sublimation Cu4(C3H9O3P)4(O2CCF3)4(s) → Cu4(C3H9O3P)4(O2CCF3)4(g) (C3H9O3P has SMILES COP(OC)OC), molecular crystal, space group P-1, 2 formula units per primitive cell, an ordered model of a disordered crystal by rev-vdW-DF2 (remark: this method missed its lab check on differences between like compounds; probably too high, as the crystal has no thermal expansion or disorder; a very soft mode may overstate the entropy and pressure) → entropy of sublimation at 298 K and 1 bar 361 J/(mol K)
the sublimation VOF3(s) → VOF3(g), layered structure, space group P21/c, 4 formula units per primitive cell by rev-vdW-DF2 (remark: this method missed its lab check on differences between like compounds; probably too high, as the crystal has no thermal expansion or disorder; the volume may be wrong, to judge by measurements) → entropy of sublimation at 298 K and 1 bar 188 J/(mol K)
solid C22H49N3Si3 (SMILES C[Si](C)(C)N(C(=NC1CCCCC1)N([Si](C)(C)C)[Si](C)(C)C)C1CCCCC1), molecular crystal, space group P-1, 2 formula units per primitive cell by rev-vdW-DF2 (remark: this method missed its lab check on differences between like compounds; probably too high, as the crystal has no thermal expansion or disorder) → entropy of sublimation at 298 K and 1 bar 241 J/(mol K)
solid-state Si2I6, molecular crystal, space group R-3, 1 formula unit per primitive cell by rev-vdW-DF2 (remark: this method missed its lab check on differences between like compounds; probably too high, as the crystal has no thermal expansion or disorder) → entropy of sublimation at 298 K and 1 bar 196 J/(mol K)
direct conversion of solid BeCl2 into BeCl2 vapor, chain structure, space group Ibam, 2 formula units per primitive cell by rev-vdW-DF2 (remark: this method missed its lab check on differences between like compounds; probably too high, as the crystal has no thermal expansion or disorder) → entropy of sublimation at 298 K and 1 bar 170 J/(mol K)
solid Ga(C4H10NO)(Me)2 (C4H10NO has SMILES CNCCC[O-]), molecular crystal, space group P21, 2 formula units per primitive cell by rev-vdW-DF2 (remark: this method missed its lab check on differences between like compounds; probably too high, as the crystal has no thermal expansion or disorder) → entropy of sublimation at 298 K and 1 bar 216 J/(mol K)
sublimation 1/2 Ga2(C7H13N2)2(Me)4(s) → GaC9H19N2(g) (C7H13N2 has SMILES CC(C)[N-]C1=NCCC1), molecular crystal, space group P21/c, 2 formula units per primitive cell, hypothetical packing copied from the Al analogue by rev-vdW-DF2 (remark: this method missed its lab check on differences between like compounds; probably too high, as the crystal has no thermal expansion or disorder) → entropy of sublimation at 298 K and 1 bar 264 J/(mol K)
solid Mo(C2HF2N)(CO)5 (C2HF2N has SMILES [C-]#[N+]C(F)F), molecular crystal, space group P-1, 2 formula units per primitive cell, hypothetical packing copied from the Cr analogue by rev-vdW-DF2 (remark: this method missed its lab check on differences between like compounds; probably too high, as the crystal has no thermal expansion or disorder; a very soft mode may overstate the entropy and pressure) → entropy of sublimation at 298 K and 1 bar 271 J/(mol K)
solid Ag(C8H23Si3)(C11H20N2) (C8H23Si3 has SMILES CC[Si-]([Si](C)(C)C)[Si](C)(C)C, C11H20N2 has SMILES CC(C)(C)n1[c-][n+](C(C)(C)C)cc1), molecular crystal, space group P-1, 2 formula units per primitive cell by rev-vdW-DF2 (remark: this method missed its lab check on differences between like compounds; probably too high, as the crystal has no thermal expansion or disorder; a very soft mode may overstate the entropy and pressure) → entropy of sublimation at 298 K and 1 bar 281 J/(mol K)
sublimation 1/2 Cu2(C14H25N2O)2(s) → CuC14H25N2O(g) (C14H25N2O has SMILES COC(=NC1CCCCC1)[N-]C1CCCCC1), molecular crystal, space group P21/c, 2 formula units per primitive cell by rev-vdW-DF2 (remark: this method missed its lab check on differences between like compounds; probably too high, as the crystal has no thermal expansion or disorder; a very soft mode may overstate the entropy and pressure) → entropy of sublimation at 298 K and 1 bar 262 J/(mol K)
solid Mo(C4H6F3O)4O (C4H6F3O has SMILES CC(C)([O-])C(F)(F)F), molecular crystal, space group P-1, hypothetical packing copied from the W analogue by rev-vdW-DF2 (remark: this method missed its lab check on differences between like compounds; probably too high, as the crystal has no thermal expansion or disorder; a very soft mode may overstate the entropy and pressure) → entropy of sublimation at 298 K and 1 bar 243 J/(mol K)
solid Ni(C7H14NS2)2 (C7H14NS2 has SMILES CCCCN(CC)C(=S)[S-]), molecular crystal, space group P21/c, 2 formula units per primitive cell by rev-vdW-DF2 (remark: this method missed its lab check on differences between like compounds; probably too high, as the crystal has no thermal expansion or disorder; a very soft mode may overstate the entropy and pressure) → entropy of sublimation at 298 K and 1 bar 309 J/(mol K)
solid Ti(C4H9Se)2(C5H5)2 (C4H9Se has SMILES CC(C)(C)[Se-]), molecular crystal, space group C2/c, 2 formula units per primitive cell, an ordered model of a disordered crystal by rev-vdW-DF2 (remark: this method missed its lab check on differences between like compounds; probably too high, as the crystal has no thermal expansion or disorder) → entropy of sublimation at 298 K and 1 bar 198 J/(mol K)
solid Sn(StBu)4, molecular crystal, space group P-421c, 2 formula units per primitive cell by rev-vdW-DF2 (remark: this method missed its lab check on differences between like compounds; probably too high, as the crystal has no thermal expansion or disorder) → entropy of sublimation at 298 K and 1 bar 241 J/(mol K)
sublimation 1/2 Sn2(OiPr)2Cl2(s) → SnC3ClH7O(g), molecular crystal, space group P21/c, 2 formula units per primitive cell by rev-vdW-DF2 (remark: this method missed its lab check on differences between like compounds; probably too high, as the crystal has no thermal expansion or disorder) → entropy of sublimation at 298 K and 1 bar 224 J/(mol K)
sublimation 1/2 Ga2(C2H6NO)2(Me)4(s) → GaC4H12NO(g) (C2H6NO has SMILES CN(C)[O-]), molecular crystal, space group P21/c, 2 formula units per primitive cell by rev-vdW-DF2 (remark: this method missed its lab check on differences between like compounds; probably too high, as the crystal has no thermal expansion or disorder) → entropy of sublimation at 298 K and 1 bar 222 J/(mol K)
the sublimation Al2(C7H10F6NO2)2(Me)4(s) → Al2(C7H10F6NO2)2(Me)4(g) (C7H10F6NO2 has SMILES COCCNCC([O-])(C(F)(F)F)C(F)(F)F), molecular crystal, space group P21/c, 2 formula units per primitive cell, hypothetical packing copied from the In analogue by rev-vdW-DF2 (remark: this method missed its lab check on differences between like compounds; probably too high, as the crystal has no thermal expansion or disorder) → entropy of sublimation at 298 K and 1 bar 245 J/(mol K)
sublimation 1/2 Al2(C4H10NO)2(Me)4(s) → AlC6H16NO(g) (C4H10NO has SMILES CNCCC[O-]), molecular crystal, space group P21/c, 2 formula units per primitive cell by rev-vdW-DF2 (remark: this method missed its lab check on differences between like compounds; probably too high, as the crystal has no thermal expansion or disorder) → entropy of sublimation at 298 K and 1 bar 220 J/(mol K)
solid Sn(PMe3)2Cl4, molecular crystal, space group P21/c, 2 formula units per primitive cell by rev-vdW-DF2 (remark: this method missed its lab check on differences between like compounds; probably too high, as the crystal has no thermal expansion or disorder; a very soft mode may overstate the entropy and pressure) → entropy of sublimation at 298 K and 1 bar 241 J/(mol K)
solid C12H28O4Si (SMILES CC(C)O[Si](OC(C)C)(OC(C)C)OC(C)C), molecular crystal, space group I41/a, 2 formula units per primitive cell by rev-vdW-DF2 (remark: this method missed its lab check on differences between like compounds; probably too high, as the crystal has no thermal expansion or disorder) → entropy of sublimation at 298 K and 1 bar 267 J/(mol K)
solid Ru(C5F5)(C5H5) (C5F5 has SMILES Fc1c(F)c(F)[c-](F)c1F), molecular crystal, space group P21/m, 2 formula units per primitive cell, hypothetical packing copied from the Fe analogue by rev-vdW-DF2 (remark: this method missed its lab check on differences between like compounds; probably too high, as the crystal has no thermal expansion or disorder) → entropy of sublimation at 298 K and 1 bar 185 J/(mol K)